DFT results

Crystal  Space group  Case  Functional  Calculated band gap [eV]
In₃P₂As  P3m1, trigonal  (112̄0) face, 8.4 Å thin film  LDA  1.06